DFT results

Ta3V3RhNi (R3) / RPA@r2SCAN / formation energy referenced to the Pm-3 phases of V6RhNi and Ta6RhNi: 12.20 meV atom⁻¹